When CdSnCaO<sub>3</sub> (#99) is calculated with MACE-MPA-0 (machine-learned potential) (remark: doubtful: it includes the strain energy of another functional's geometry), the energy of formation is -1.6 eV per atom.
When palladium monoselenide (PdSe) (#216) is calculated with optB86b-vdW (remark: doubtful: it includes the strain energy of another functional's geometry), the energy of formation is 0.0 eV per atom.
We ran r2SCAN on AlGaInAs<sub>3</sub> (#8) and found that its energy of formation is -0.5 eV per atom.
We ran LDA on MgGeO<sub>2</sub> (#99) and found that its energy of formation is -2.0 eV per atom.